trigonal CaNi₂PdZn₂ (P3̄m1, #164) was studied in MACE-MPA-0 (machine-learned potential), where its shear modulus (Hill average) equals 33.22 GPa, its Young's modulus (Hill average) equals 85.26 GPa, its elastic constant C11 equals 152.6 GPa, its elastic constant C12 equals 70.65 GPa, its elastic constant C13 equals 42.58 GPa and its elastic constant C33 equals 59.32 GPa.